Calculated properties

At the BEEF-vdW level, the (001) surface of Ir2NiO6 (space group P42/mnm) (18.5 Å film) shows a magnetization M of 0.25 μ_B/atom.
At the HSE06 level, a (1 0 0)-oriented Fe2LuSi2 surface (space group I4/mmm) (thickness t = 5.8 Å) shows a magnetization M of 1.08 μ_B/atom.
According to r2SCAN, a (10-10)-oriented Ga4NiCo2Ir surface (space group R-3m) (thickness t = 4.7 Å) has a magnetization M of 0.40 μ_B/atom.
At the HISS level, a (0 0 1)-oriented Co5FeMn6 surface (space group Immm) (thickness t = 5.9 Å) shows a magnetization M of 2.94 μ_B/atom.
At the HSE06 level, a film with its surfaces parallel to the (100) planes of Al6Ni3PtCo2 (t_film ≈ 12 Å, surface ∥ parent {102}_tet) shows a magnetization M of 0.22 μ_B/atom.
According to BEEF-vdW, the (010) surface of Fe5As (space group Cmmm) (5.9 Å film) has a magnetization M of 1.88 μ_B/atom.
According to r2SCAN, a (11-20) film of Pt2NiAg (about 8 Å thick, with Zn for the outermost Ag) has a magnetization M of 0.38 μ_B/atom.
At the HSE06 level, a (11-20)-oriented Ga2NiRh3 surface (space group P-3m1) (thickness t = 8.4 Å) shows a magnetization M of 0.32 μ_B/atom.
At the HSE06 level, a (1 0 0)-oriented Al5Fe2Ti surface (space group I4/mmm) (thickness t = 7.8 Å) shows a magnetization M of 0.72 μ_B/atom.
At the HISS level, the (11-20) surface of BaCo2F6 (space group P-31m) (8.0 Å film) shows a magnetization M of 0.67 μ_B/atom.
At the HSE06 level, a sheet of CrOCl (space group Pmmn) (2 layers) shows a magnetization M of 1.00 μ_B/atom.
According to HSE06, Ni2PtFe3 (space group Pmma) has a magnetization M of 1.84 μ_B/atom.
According to HSE06, CrAlCa2F10 (space group P-1) has a magnetization M of 0.21 μ_B/atom.
According to HSE06, Fe3B2 (space group P4/mbm) has a magnetization M of 1.53 μ_B/atom.
According to BLYP, a (1 1 0)-oriented AuPd2Fe surface (space group P4/mmm) (thickness t = 3.9 Å) has a magnetization M of 0.96 μ_B/atom.
According to PBEsol, a (10-11)-oriented Ga4Mn3 surface (space group R-3m) (thickness t = 7.1 Å) has a magnetization M of 1.13 μ_B/atom.
According to r2SCAN, Ni3Co3Ru (space group I4mm) has a magnetization M of 1.14 μ_B/atom.
According to PBEsol+SOC, MnCs2Cl6 (space group Fm-3m) has a magnetization M of 0.33 μ_B/atom.
At the PBEsol level, the (010) surface of TbIr2B2 (space group Fddd) (9.2 Å film) shows a magnetization M of 1.17 μ_B/atom.
At the vdW-DF-cx level, a (0 0 1)-oriented CrBr2 surface (space group P42/mnm) (thickness t = 5.6 Å) shows a magnetization M of 1.33 μ_B/atom.
At the r2SCAN level, a film with its surfaces parallel to the (010) planes of Cr2O3 (thickness ≈ 8 Å) (remark: not the ground state) shows a magnetization M of 1.20 μ_B/atom.
According to PBEsol, NiRh4Fe (space group Pm) has a magnetization M of 0.75 μ_B/atom.
At the r2SCAN level, SrPb3TiVO8 (space group Amm2) shows a magnetization M of 0.07 μ_B/atom.
According to r2SCAN, the (100) surface of Co5Cu2 (space group Immm) (3.7 Å film) has a magnetization M of 1.42 μ_B/atom.
According to HSE06, a (1 1 0)-oriented Pd8Fe2Sb surface (space group C2/m) (thickness t = 7.6 Å) has a magnetization M of 0.72 μ_B/atom.
According to HSE06, a (0 0 1)-oriented Ag8Cr surface (space group I4/mmm) (thickness t = 6.1 Å) has a magnetization M of 0.53 μ_B/atom.
At the r2SCAN level, a (1 0 1)-oriented IrCs2Cl4Br2 surface (space group I4/mmm) (thickness t = 11.9 Å) shows a magnetization M of 0.11 μ_B/atom.
At the PBEsol level, the (100) surface of RhCo2Pt (space group I-4m2) (5.5 Å film) shows a magnetization M of 1.19 μ_B/atom.
At the r2SCAN level, a (0 1 0)-oriented Hf3Co2Ge4 surface (space group C2/m) (thickness t = 6.0 Å) shows a magnetization M of 0.29 μ_B/atom.
At the TASK level, Mn4Be3Si3O12Se (space group P-43n) (remark: not the ground state) shows a magnetization M of 0.87 μ_B/atom.
According to PBEsol, a (1 0 0)-oriented Pt3CoFe4 surface (space group I4/mmm) (thickness t = 3.8 Å) has a magnetization M of 1.91 μ_B/atom.
At the HSE06 level, Nd2O2S (space group P-3m1) shows a magnetization M of 1.20 μ_B/atom.